crystal & symmetry & case & theory & remark & result \\
\hline
interstitial H in amorphous In2O3 (in cells of 150 atoms) & - & 150-atom sample no. 4 & DFT-HSE06 & a learned potential made the glass; not checked against measurements; the RPA puts such levels lower in energy & transition level below conduction band (+1/-1, between each charge's most stable site, counting only the hydride at -1) -1.57 eV; transition level below conduction band (+1/-1, between each charge's most stable site) -0.98 eV \\
reaction Ti(N(CH3)2)4* → Ti(N(CH3)2)3* + N(CH3)2* on Si-terminated C54-TiSi2(111) precovered with 8.8 Si per nm² & - & 1.82 nm² cell & harmonic transition-state theory on RPBE//rev-vdW-DF2 & the surface itself rearranges; the barrier may be far too high, as the path may not begin at the reactant's lowest pose; the search may have missed a lower arrangement of the layer & log10 of the backward rate constant in s⁻¹ (300 °C, per site at unit coverages) 4.1 \\
clean beta-phase Si3N4(0001) substrate after AsH3 adsorption & - & coverage 0.67 per nm², intact & r2SCAN+rVV10 & the surface is metastable, as it has a lower form; at best metastable, as a reacted form is lower in r2SCAN+rVV10 & shortest bond from adsorbate As to surface Si 2.43 Å; largest change in As-H bond length on adsorption -0.034 Å \\
MgO(100) with each replaced O exchanged for 2 F, 11.4 per nm², starting from the bare surface & - & recoil ejection of MgF4 from the surface, kick along the outward normal to the group MgF4 as a whole with ligands that it shared with its neighbours, which has 1 Mg-F and 7 F-Mg bonds to the surface and whose Mg lies 0.45 Å below the highest atom, 1.41 nm² cell at 0 K, one trajectory after a recoil of 23.88 eV & r2SCAN molecular dynamics & the fragment may still share charge with the slab where its flight was stopped & gain in potential energy (at 70.64 fs) 15.00 eV; gain in potential energy (at 83.99 fs) 14.85 eV \\
(101) surface of α-cristobalite SiO2 with a single-silanol density of 4.9 nm⁻² & - & Cu atom (in C5HCuF6O2; bonded to 2 O, and to O of the surface) of the adsorbed product of the step O-H* + Cu(hfac)2 → O-Cu(hfac)* + Hhfac, coverage 0.61 per nm² & r2SCAN on r2SCAN+rVV10 geometries & the product may have lower forms; less sure, as electrons probably drifted into a level that the hole pulls down & Bader charge of Cu (with the core hole, counting its charge) 1.43 e; local spin moment of Cu (with the core hole) 0.02 μB; adsorbate's gain of Bader electrons with the core hole (which overstates the charge transfer) 0.46 \\
HfZrO4 & Pc & Ga on Hf's site next to a vacancy of O, polar orthorhombic phase, Hf and Zr in alternate (001) planes, charge +2, spin 1/2, on the O site with 2 Hf and 1 Zr at a mean 2.11 Å, about C1 symmetry, nucleus: O with 1 Hf at 2.07 Å, 2 Zr at 2.07 to 2.19 Å and 1 Ga at 2.37 Å, 2.71 Å from the atom with the most spin & r2SCAN on HSE06 geometries & in a test radical the isotropic part was over 25% off the all-electron value & isotropic ¹⁷O hyperfine coupling a -9.75 MHz; axial ¹⁷O hyperfine coupling b (A∥ = a + 2b) -7.14 MHz \\
cubic Sc2O3 & Ia-3 & F on O's site, net spin 0 μB at charge +1 and 1 μB at charge 0 & DFT-r2SCAN & such barriers missed their lab check, and real ones can be far lower & classical capture barrier from the configuration-coordinate curves (hole capture at charge 0) 2.19 eV \\
HfSiO4 & I41/amd & Co on Hf's site, net spin 3 μB at charge -2 and 2 μB at charge -3 & HISS & the host itself traps this carrier about as well; this method missed its lab check & transition level above valence band (-2/-3) 7.89 eV; transition level below conduction band (-2/-3) 0.32 eV \\
zinc-blende GaAs & F-43m & point defect W(i), charge +2, spin 1, about C3v symmetry, nucleus: Ga with 4 As at 2.38 to 2.53 Å and 1 W at 2.69 Å, 2.69 Å from the atom with the most spin, mean of 3 alike & DFT-HSE06 & - & net spin on the atom (in its Voronoi cell) 0.023 electrons; net s spin on the atom (in its PAW sphere) -0.008 electrons; net p spin on the atom (in its PAW sphere) -0.012 electrons; net d spin on the atom (in its PAW sphere) 0.027 electrons \\
zinc-blende GaP & F-43m & Mg on Ga's site next to a vacancy of P, charge -1, spin 1/2, about Cs symmetry & r2SCAN on HSE06 geometries & - & net spin on all the Ga atoms 0.61 electrons; net spin on all the Mg atoms 0.04 electrons; net spin on all the P atoms 0.35 electrons \\
HfO2 with the monoclinic P21/c structure and dual cation substitution by Ca (6.25%) and Nb (12.5%) & - & stress-free, one quasi-random Hf26Nb4Ca2O64 cell & DFT-PBEsol & not checked against measurements & shortest edge of the pseudocubic cell 5.098 Å; middle edge of the pseudocubic cell 5.179 Å; longest edge of the pseudocubic cell 5.262 Å \\
m-ZrO2 & - & Si(Zr)–Nb(Zr), in its lowest form at each charge & DD-r2SCAN & the supercell may bias an open shell's anisotropy; not checked against measurements & slope of the formation energy with tensile biaxial strain in the (001) plane (charge 0) 169 meV/%; slope of the formation energy with tensile strain under uniaxial stress along [100] (charge 0) -49 meV/% \\
gas-phase ligand exchange Ir(Me-amd)(CO)2 + AlH3 → IrH(CO)2 + AlH2(Me-amd) & - & Me-amd: N,N'-dimethylacetamidinate & r2SCAN-D4 on a saddle from the learned potential OrbMol-v2 & not checked against measurements; DFT didn't confirm this saddle & transition-state electronic energy relative to the separated reactants (singlet path, step 2 of 2) -225.7 kJ/mol \\
uncovered (111) face of copper & - & Sn atom (bonded to 4 F) of intact adsorbed SnF4, coverage 1.14 per nm² & r2SCAN on r2SCAN+rVV10 geometries & partly dissociated, with a bond stretched by over 18% & Bader charge of Sn (ground state) 1.54 e; Bader charge of Sn (with the core hole, counting its charge) 1.88 e; adsorbate's gain of Bader electrons with the core hole (which overstates the charge transfer) 0.57 \\
Si:Zn (Fd-3m, 3.12 at.% substitutional, N_Zn = 1.5×10²¹ cm⁻³) & - & periodic array of neutral dopants, at the undoped r2SCAN lattice, no spin-orbit coupling & DFT-r2SCAN & the same calculation in HSE06 missed its lab check & theoretical change in the band gap (undoped host with as many holes in jellium) 0.063 eV; optical effective mass (undoped host with as many holes in jellium) 0.438 m_e; unscreened plasma energy (undoped host with as many holes in jellium) 3.12 eV \\
short-circuited SrVO3/PbZr0.5Ti0.5O3/SrVO3 (001) capacitor with a tetragonal P4mm film and SrO-terminated electrodes & - & 17 cation planes thick, ending in (Zr,Ti)O2, ordered alloy, cubic perovskite SrVO3 strained to fit the film, abrupt single-domain model & r2SCAN+rVV10 & not checked against measurements & lower principal strain of the electrode to fit the film (positive if tensile) 4.4 %; higher principal strain of the electrode to fit the film (positive if tensile) 4.4 % \\
wurtzite AlN & P63mc & Pd on Al's site, net spin 3 μB at charge 0 and 2 μB at charge -1 & DFT-r2SCAN & such energies were too low in their lab check & vertical emission energy if radiative (electron capture at charge 0) 2.24 eV; vertical photoionization energy (electron release from charge -1) 3.32 eV; vertical emission energy if radiative (hole capture at charge -1) 1.59 eV; vertical photoionization energy (hole release from charge 0) 2.67 eV \\
amorphous HfO2 with 6.7 F atoms/nm² & - & surface Hf atom (bonded to 7 O, and to F of the adsorbate; 3.8 Å below the adsorbate-free surface's top heavy atom) beside intact adsorbed F2, coverage 0.84 per nm² & HSE06 ΔSCF on r2SCAN+rVV10 geometries & its lab check passed, but had no case like this; one small patch, and a learned potential made the glass; the surface is metastable, as it has a lower form; partly dissociated, with a bond stretched by over 18%; its calibration, in a metal, may not carry over; at best metastable, as a reacted form is lower; less sure for a transition metal in a compound & core-level Hf 4f7/2 binding energy (from the vacuum level of the adsorbate-free surface, calibrated to one measured line) 22.52 eV \\
α-AlF3(01-12) at the hexacoordinated surface site & - & reaction Al* + 3 F* + 2 CH3CN(g) → Al vacancy + AlF3(CH3CN)2(g) at a top Al atom (originally bonded to 6 F), 1.92 nm² cell & r2SCAN+rVV10 & not checked against measurements & overall reaction energy per atom removed 3.80 eV \\
ZnF2 (101) & - & reaction Zn* + F* + Sn(acac)2(g) → Zn(acac)* + SnF(acac)(g) at a top Zn atom (originally bonded to 5 F), 1.32 nm² cell & RPBE//r2SCAN+rVV10 & not checked against measurements & reaction energy of the ligand's uptake -0.28 eV \\
α-Al2O3 & - & N(O)–Mg(Al), charge +3, spin 1/2, about C1 symmetry, nucleus: O with 3 Al at 1.83 to 1.90 Å and 1 Mg at 1.89 Å, 2.68 Å from the atom with the most spin & r2SCAN on HSE06 geometries & in a test radical the isotropic part was over 25% off the all-electron value & isotropic ¹⁷O hyperfine coupling a -2.99 MHz; axial ¹⁷O hyperfine coupling b (A∥ = a + 2b) -2.42 MHz \\
reaction Ru(hfac)2(CO)2* → Ru(hfac)2(CO)* + CO* on Ru(0001) precovered with 12.6 Si per nm² & - & 1.59 nm² cell, hfac: hexafluoroacetylacetonate & optB88-vdW//rev-vdW-DF2 & the same calculation in rev-vdW-DF2 missed its lab check on clean surfaces' barriers; the layer has a lower arrangement that the search missed; the surface itself rearranges; the search may have missed a lower arrangement of the layer; it binds differently on the clean surface & energy of the transition state less that on the clean surface, both relative to the gas 2.64 eV \\
zinc-blende SiC & - & point defect Zn(Si), net spin 2 μB at charge 0 and 1 μB at charge -1 & DFT-r2SCAN & from an extrapolated curve; such values missed their lab check & relaxation energy (charge 0, from the geometry of charge -1) 0.20 eV; Huang Rhys factor (charge 0, from the geometry of charge -1) 3.7 \\
the aqueous cleavage of the Si-O bond of SiF3-OSn(OH)3 (a cluster model of a silicate of Sn) by HF & - & 3 further explicit waters, etchant at 1 mol/L, associative path & LC-ωPBE-D3(BJ)/SMD//B3LYP-D4 & this method missed its lab check; includes the metal's uptake of water; the metal may hold too few waters; forms with a further bridge, which can be much lower, were left out & Gibbs energy of the third intermediate relative to the separated reactants (adduct, 25 °C) -52.3 kJ/mol; Gibbs energy of the fourth transition state relative to the separated reactants (Si-O breaks and H transfer, 25 °C) -20.2 kJ/mol; Gibbs energy of the product complex relative to the separated reactants (25 °C) -43.4 kJ/mol \\
the gas-phase protolysis Rh(EtCp)(chd) + HBr → Rh(chd)Br + EtCpH & - & EtCpH: 1-ethylcyclopentadiene, chd: 1,3-cyclohexadiene & transition-state theory with Eckart tunneling on r2SCAN-D4//ωB97X-D3(BJ) & the same calculation in ωB97M-V missed its lab check on rates & log10 of the rate constant in cm³ molecule⁻¹ s⁻¹ (100 °C, high-pressure limit) -19.6; log10 of the rate constant in cm³ molecule⁻¹ s⁻¹ (200 °C, high-pressure limit) -18.4; log10 of the rate constant in cm³ molecule⁻¹ s⁻¹ (300 °C, high-pressure limit) -17.6; log10 of the rate constant in cm³ molecule⁻¹ s⁻¹ (400 °C, high-pressure limit) -17.0 \\
ScF3(100) surface at its five-coordinated site & - & ligand transfer F* + HBr → Br* + HF, which hands Br to a top Sc atom (originally bonded to 5 F), 1.62 nm² cell & rev-vdW-DF2//r2SCAN+rVV10 & r2SCAN+rVV10 missed its lab check on barriers; a higher saddle may lie on the way; a lower path may exist; the saddle covers only a later part of the step; the saddle may be that of another motion & activation barrier (from the start of the path) 0.71 eV; transition-state energy (relative to the separated reactants) -0.09 eV \\
aqueous conversion of [Ge(C4H5O5)(OH)3] (tetrahedral, singlet, ligand bound by 1 alcohol O, protonated at carboxyl O ×2) to [Ge(C4H4O5)(OH)2(H2O)] (trigonal bipyramidal, singlet, ligand bound by 1 alcohol O and 1 carboxyl O, protonated at carboxyl O) & - & balanced by liquid water; ligand, in any protonation state: L-malate & LC-ωPBE-D3(BJ)/SMD//B3LYP-D4 with no outer waters & not checked against measurements & standard Gibbs energy change at 25 °C -9.7 kJ/mol \\
splitting of surface-bound HCOOH into surface-bound COOH and H on the molybdenum (321) surface already carrying 2.4 cyclopentadienyl ligands per square nanometer & - & 1.67 nm² cell & harmonic transition-state theory on rev-vdW-DF2 & this method missed its lab check on clean surfaces' barriers; the layer has a lower arrangement that the search missed; the barrier may be far too high, as the path may not begin at the reactant's lowest pose & log10 of the forward rate constant in s⁻¹ (200 °C) 7.0; log10 of the forward rate constant in s⁻¹ (300 °C) 8.1; log10 of the forward rate constant in s⁻¹ (400 °C) 8.8; log10 of the backward rate constant in s⁻¹ (300 °C, per site at unit coverages) 4.5 \\
NbSi2 & P6_222 & point defect Be(Nb) & PBEsol on r2SCAN geometries & not checked against measurements & solution energy (against bulk Be and bulk Nb) 3.72 eV \\
shorted MIM capacitor with a wurtzite Al0.67Sc0.33N(0001) dielectric and Mo(110) electrodes & - & 8 cation planes thick, ordered alloy with zigzag chains of the rarer cation, bcc Mo strained to fit the film, abrupt single-domain model, with 1/3 N removed and 1/3 O added for each outermost cation at its top interface, polarized away from the top interface & TASK on r2SCAN+rVV10 geometries & not checked against measurements & shift of the top interface's electron barrier from the stoichiometric interface's -0.01 eV \\
the reaction Al(C2H5)2(CH3O)* → Al(C2H5)(CH3O)* + C2H5* on Al-terminated D023-ZrAl3(110) & - & - & RPBE//rev-vdW-DF2 & - & activation barrier from the adsorbed reactant 0.13 eV; energy of the transition state relative to the gas-phase reactant -0.72 eV \\
Ge(100)-(2×1), with one OH and one H on each dimer, and every OH on the same side of the row & - & W atom (in F5W; bonded to 5 F, and to O of the surface) of the adsorbed product of the step O-H* + WF6 → O-WF5* + HF, coverage 0.78 per nm² & r2SCAN on r2SCAN+rVV10 geometries & the product may have lower forms; less sure, as electrons probably drifted into a level that the hole pulls down & Bader charge of W (with the core hole, counting its charge) 3.05 e; adsorbate's gain of Bader electrons with the core hole (which overstates the charge transfer) 0.86 \\